Calculated properties

Al3Ru3NbTi (Pmm2, no. 25) | PBEsol | energy of formation: -0.37 eV/atom
InGa3BP5 (R3m), -0.75% biaxial strain in the (11-20) plane | HSE06 | calculated band gap: 0.93 eV
Ir6ZrHfB (F-43m, no. 216) | r2SCAN | lattice constant a: 8.067 Å | density: 18.14 g/cm³ | mean distance to the nearest neighbour: 2.252 Å | shortest distance from Hf to its first shell of neighbours: 2.853 Å | longest distance from Hf to its first shell of neighbours: 2.853 Å
Ti2CoAl5 (P4/mmm) | PET-OMat-S (machine-learned potential) | energy of formation: -0.42 eV/atom
CrK3O8 (I-42m, no. 121) | AM05 | net moment: 0.08 μB/atom
GaIn2As3 (C2/m, no. 12), (001) plane strained biaxially by +2% | vdW-DF-cx | density of states within about 0.4 eV of the Fermi level: 0.328 states/eV per atom
FeNb6Sb2 (P-62m, no. 189) | HSE06 | volume: 17.9 Å³/atom
Al9Mn2Sr (P6/mmm, no. 191) | BEEF-vdW | net moment: 0.24 μB/atom
YNa2KCl6 (R3, no. 146) | PBEsol | lowest optical phonon at the zone centre (negative if imaginary): 62.24 cm⁻¹
Ca2SOCl2 (C2, no. 5) | rSCAN | calculated band gap: 2.41 eV
antiperovskite AlLu3C | r2SCAN | density of states within about 0.2 eV of the Fermi level: 0.123 states/eV per atom | shear modulus (Hill average): 80.90 GPa | Young's modulus (Hill average): 188.8 GPa | elastic constant C11: 216.2 GPa | elastic constant C12: 33.57 GPa | elastic constant C44: 74.63 GPa
CrRh2 (Pnma) | PBEsol | bulk modulus: 296 GPa